DFT results

Q: What does MS-PBEl give for Ba2CaMgN8 in C2 (remark: doubtful: the cell and its end members may not have kept one structure)?
A: The mixing energy relative to BaCaN4 and BaMgN4 in the C2 structure is 26.82 meV per atom.